Simulation summary

When V4C2PS (P-6m2) is calculated with r2SCAN, the wavelength (dip in reflectance) is 410 nm and the reflectance (dip in reflectance) is 39 %.
When Ca₂CuAl (Amm2, #38) is calculated with r2SCAN, the unscreened plasma energy of free electrons is 4.81 eV, the least unscreened plasma energy over polarisations is 2.97 eV, the lowest plasmon is 10.62 eV, the plasmonic quality −ε1/ε2 at 633 nm is 0.95, the sunlight absorbed by an opaque piece is 33 % and the daylight through a 10 nm film is 42 %.
We ran r2SCAN on SrAu₂In₂ (Pnma, #62) and found that its mean Bader charge (Sr) is 1.46 e, its mean Bader charge (Au) is -1.10 e and its mean Bader charge (In) is 0.37 e.
We ran r2SCAN on Na2Nb2MoS6 (R32) and found that its electron density of states mass is 2.3 m_e, its effective density of conduction states at 300 K is 8.8e+19 per cm³, its distance to the next conduction band is 0.13 eV, its hole mass is 1.1 m_e, its hole density of states mass is 1.8 m_e and its effective density of valence states at 300 K is 5.9e+19 per cm³.